DFT results

Calculations on NbW3 (space group #225) with DFT-r2SCAN yield an a-axis lattice constant of 6.395 Å, a density of 16.37 g/cm^3, a mean NN distance of 2.769 Å and a closest interatomic contact involving tungsten of 2.769 Å.
Calculations on Gd3RbNa2S6 (space group #12) with SevenNet-l3i5 (machine-learned potential) yield a volume per atom of 25.6 Å^3/atom.
Calculations on LuTaN2O (space group #26) with r2SCAN+D3(BJ)-ATM (remark: doubtful: it includes the strain energy of another functional's geometry) yield a formation energy of -2.17 eV per atom.
With DD-RSH-CAM, we obtain for ZnInPS (space group #160) (at the lattice parameters of ZnGaPS) a calculated smallest direct gap of 2.154 eV.
Calculations on CsRbTeF6 (space group #143) with DFT-PBEsol yield a formation energy of -2.50 eV per atom.
Calculations on MgNi2Al (space group #123) (+0.75% [110] uniaxial strain) with mBEEF yield a calculated E_g of 0.00 eV.
Calculations on CsSbN (space group C2/m) with DFT-HSE06 (remark: doubtful: it relaxed to a cell whose proportions differ from the given one's by over 8%) yield a density of states within about 0.4 eV of the Fermi energy of 0.526 states/eV per atom.
Calculations on BeCN2 (space group #119) (+2% [001] uniaxial strain) with PET-OMat-S (machine-learned potential) yield a lowest zone-centre optic mode frequency (negative when imaginary) of 350.9 cm⁻¹, an average lattice thermal conductivity at 300 K of 56.52 W/(m·K), a κ_L (⊥ c, 300 K) of 58.38 W/(m·K), a lattice thermal conductivity in the c direction at 300 K of 52.78 W/(m·K) and an isotopically pure lattice thermal conductivity κ_pure at 300 K, averaged over x, y and z of 56.65 W/(m·K).
Calculations on SnTe2 (space group #14) with r2SCAN+D3(BJ) yield a lowest zone-centre optic mode frequency (negative when imaginary) of 24.75 cm⁻¹.
Calculations on Fe2Co3Pt (space group #99) with DFT-PBEsol (remark: doubtful: it relaxed to a cell whose proportions differ from the given one's by over 8%) yield a density of states within about 0.2 eV of the Fermi energy of 0.903 states/eV per atom, a spin polarisation near the Fermi level of -62.17 %, a G_H of 91.12 GPa, a VRH Young's modulus of 241.1 GPa, an elastic stiffness c11 of 336.9 GPa and an elastic stiffness c12 of 143.7 GPa.
Calculations on Ga3Al2AsSb4 (space group Imm2) (+0.75% uniaxial strain along [010]) with evGW0@r2SCAN yield a calculated E_g of 1.11 eV.
Calculations on Zr3TiN2 (space group #38) with vdW-DF yield a density of states within about 0.4 eV of the Fermi energy of 0.577 states/eV per atom and an excess enthalpy over a mechanical mixture of Pnnm Zr2N and Pnnm Ti2N of 29.04 meV per atom.
With DFT-PBEsol, we obtain for MgZn4S4Te (space group #1) a polycrystalline longitudinal sound velocity of 4.953 km s⁻¹, a transverse acoustic velocity v_T in polycrystalline form of 2.552 km s⁻¹ and a θ_D from elastic constants of 306.4 K.
Calculations on PbMnBr2I2 (space group C2/m) (on the lattice of PbCdBr2I2) with DD-PBE0 yield a magnetic moment of 0.83 Bohr magnetons per atom.
Calculations on RuRh2Ga3 (space group #123) with PET-OMat-S (machine-learned potential) yield a volume per atom of 13.9 Å^3/atom.
Calculations on Ca2PtGaO6 (space group #148) (12 GPa) with DFT-HSE06 yield a calculated E_g of 0.00 eV.
Calculations on ZrTi3Se8 (space group #8) with GFN1-xTB (tight binding) yield a θ_D from elastic constants of 228.4 K.
With HISS, we obtain for MoNiCu (space group I4mm) a volume per atom of 12.3 Å^3/atom.
Calculations on SnGeN2 (space group #194) with PET-OMat-S (machine-learned potential) yield a formation energy of 0.41 eV per atom.
Calculations on Mo2S2SeTe (space group Cm) with SG4 (remark: doubtful) yield an electron effective mass of 0.63 m_0.
Calculations on Li3AgGe2O6 (space group #4) with DFT-r2SCAN yield a formation energy of -1.75 eV per atom.
With DFT-HSE06, we obtain for Ti2ZnSn (space group #123) a calculated E_g of 0.00 eV.
Calculations on AgNCO (space group #148) (4 GPa) with DFT-r2SCAN yield a static dielectric constant κ of 6.2.
With PET-OMat-S (machine-learned potential), we obtain for Sc2RhNi (space group #123) (remark: without LO-TO splitting) a highest Γ-point phonon frequency of 304 cm⁻¹.